Within ωB97M-V//ωB97X-D3(BJ), the gas-phase dissociative ionization e⁻ + CoHF → CoH⁺ + F + 2 e⁻ (remark: not checked against measurements) is found to have a thermodynamic energy threshold E_thr at 0 K of 12.98 eV.
the gas-phase dissociative ionization e⁻ + HfCl3(OAc) → HfCl3⁺ + OAc + 2 e⁻ was studied in ωB97M-V//ωB97X-D3(BJ) (remark: not checked against measurements), where its thermodynamic energy threshold E_thr at 0 K equals 13.54 eV.
Sb on N's site in beta-Si3N4 (space group P63/m) (charge +1, spin 1/2, on the N site with 3 Si at a mean 1.74 Å, about Cs symmetry, nucleus: Si with 4 N at 1.72 to 1.74 Å, 4.17 Å from the atom with the most spin, mean of 2 alike) was studied in DD-PBE0 on HSE06 geometries (remark: this charge is never the stable one), where its spin-up minus spin-down electron count in the atom's Voronoi cell equals 0.005 electrons.
Within r²SCAN-D4//ωB97X-D3(BJ), the gas-phase EI fragmentation SiHCl2Br + e⁻ → [SiHCl2]⁺ + Br + 2e⁻ (remark: not checked against measurements) is found to have a thermodynamic energy threshold E_thr at 0 K of 11.82 eV.
The reaction Be (adatom) + In (top layer) → Be (top layer) + In (adatom) (an adatom's exchange into the top layer) on clean (110) surface of InAs (periodic surface cell, 1.57 nm²) was studied in RPBE//r²SCAN+rVV10 (remark: not checked against measurements), where its reaction energy, E(products) − E(reactants) equals -1.67 eV.
Within DFT-r2SCAN, Fe migration by the vacancy mechanism in TiAl3 (space group I4/mmm) (on Al's site, paired with a vacancy of Al) (remark: this method missed its lab check; an upper bound) is found to have a Q at fixed vacancy concentration of 0.92 eV.
AlH2(iPr-amd) adsorbed on Al-terminated θ-CuAl2(001) (iPr-amd: N,N'-diisopropylacetamidinate) was studied in rev-vdW-DF2 (remark: this method missed its lab check on binding energies), where its adsorption free energy in the harmonic approximation at 200 °C and 10 Pa equals -0.16 eV, its adsorption free energy in the harmonic approximation at 300 °C and 10 Pa equals 0.20 eV and its adsorption free energy in the harmonic approximation at 400 °C and 10 Pa equals 0.56 eV.
SiHI2* → SiHI* + I* on Mo(321) was studied in harmonic transition-state theory on r²SCAN+rVV10//rev-vdW-DF2 (remark: the same calculation in rev-vdW-DF2 missed its lab check on barriers; no saddle, as the path falls straight to the products; a reactant or product has no intact minimum; further bonds break past the saddle), where its log10 of the backward rate constant in site⁻¹ s⁻¹ at 300 °C and unit coverages equals 12.5.
The etch step *Cu + *F → CuF(g) (the Cu is an adatom, and takes F from the terrace) on Cu(100) with 1.0 F per nm² on its terrace (1.01 nm² cell) was studied in r²SCAN+rVV10, where its zero-point energy correction to the barrier height equals -0.02 eV and its ZPE correction to the reaction energy toward the non-interacting products equals -0.03 eV.
The band of the antisymmetric B-H stretch of BH2 bonded to Ge and Si (one mode per cell) at the reacting site after the step B2H6(g) → BH3* + BH3(g) (at the two atoms of one dimer (bare Si and bare Ge)) on (2×1) Si(001) with H termination everywhere else (supercell cross-section 2.4 nm²) was studied in rev-vdW-DF2 (remark: the product may have lower forms), where its harm. freq. equals 2569 cm-1.
Sb_B in c-boron arsenide (charge state +1, 1 unpaired electron, free-carrier scattering neglected, defect concentration 1 × 10²⁰ cm⁻³) was studied in HSE06 (partly with r²SCAN force constants) + T-matrix and Boltzmann transport (remark: the same calculation in r2SCAN missed its lab check on dopants that give free carriers; leaves out scattering by the defect's spin or reorientation; from a small supercell, whose images affect the defect strongly), where its lattice thermal conductivity at room temperature with defect scattering from the mass difference only equals 153 W/(m K) and its LTC at room temperature with the defect modelled solely by changes in interatomic force constants equals 140 W/(m K).
the 3C polytype of SiC (F-43m) with arsenic substituting for 6.25% of the silicon at a dopant density of 3.0×10²¹ cm⁻³ (neutral dopants on a regular lattice, r2SCAN cell of the dopant-free crystal, SOC off) was studied in HSE06 on r²SCAN geometries (remark: not checked against measurements), where its band velocity at the Fermi surface normalized to the undoped band's (corrected for the dopant array's band folding) equals 0.99, its Fermi-surface spectral weight of the unfolded band equals 99 %, its arsenic admixture in the band at the Fermi energy equals 7.8 % and its percentage contribution of the replaced atom to the undoped band at the Fermi level equals 4.7 %.
Within r²SCAN on HSE06 geometries, the N_O–H_i pair in rutile germania (charge +1, spin 1/2, about Cs symmetry, nucleus: Ge with 5 O at 1.87 to 1.89 Å and 1 N at 1.95 Å, 1.95 Å from the atom with the most spin) is found to have a ⁷³Ge quadrupolar coupling constant of -14.2 MHz and a spin-up minus spin-down electron count in the atom's Voronoi cell of -0.009 electrons.
an isolated slab with 3 metal-atom layers built from bulk ferroelectric Pca21 HfO2 in the (111) orientation (45 Å² surface cell, each face with 4 O replaced at 2 F per O, polar along [001], faces identified by polarization as cut) was studied in PBEsol on r²SCAN+rVV10 geometries (remark: not checked against measurements; the film left that phase as it relaxed, and what it became depends on the search), where its surface excess energy per unit area, averaged over the top and bottom surfaces and referenced to the crystal and free HF and H2O at 0 K equals -0.856 J/m2, its formation energy relative to bulk monoclinic P21/c and gas-phase HF and H2O at 0 K equals -340.0 meV per cation, its ΔE_rxn per O exchanged for 2 F (clean-slab reference, HF consumed, H2O formed, negative if favored) equals -1.543 eV and its electron potential energy in vacuum outside the positive polar surface minus that outside the negative one equals 0.39 eV.
the reaction CH3I* → CH3* + I* on Al/Ni-terminated NiAl(110) was studied in rev-vdW-DF2 (remark: not checked against measurements), where its ΔE_rxn (species adsorbed separately) equals -1.00 eV.
Ge_Sn in tetragonal rutile tin dioxide (charge state 0, 1×10²⁰ defects per cm³) was studied in HSE06 (partly with r²SCAN force constants) + T-matrix and Boltzmann transport (remark: the same calculation in r2SCAN missed its lab check), where its average phonon-defect scattering rate at 1.5 THz due to the mass difference only equals 0.12 ns⁻¹, its average phonon-defect scattering rate at 2 THz due to the mass difference only equals 0.41 ns⁻¹, its average phonon-defect scattering rate at 3 THz due to the mass difference only equals 2.8 ns⁻¹, its average phonon-defect scattering rate at 4 THz due to the mass difference only equals 16 ns⁻¹, its average phonon-defect scattering rate at 6 THz due to the mass difference only equals 28 ns⁻¹ and its average phonon-defect scattering rate at 8 THz due to the mass difference only equals 19 ns⁻¹.